Simulation summary

crystal	space group	case	theory	E_f [eV atom⁻¹]	expt.
chalcopyrite zinc silicon arsenide	I4̄2d, #122	-	HSE	-0.29	formation enthalpy -92.9 kJ/mol
chromium molybdenum boride (CrMoB)	P4/mbm, #127	1/1 superlattice	GGA-PBEsol	-0.37	-